Within r²SCAN, orthorhombic YZr$_{3}$ in Pmmn, no. 59 is found to have a product of resistivity and electron mean free path along the least favourable axis of 29.6 ×10⁻¹⁶ Ω m².

orthorhombic Ba$_{2}$Ga$_{3}$Al in Fmmm, no. 69 was studied in r²SCAN, where its product of resistivity and electron mean free path along the least favourable axis equals 76.6 ×10⁻¹⁶ Ω m².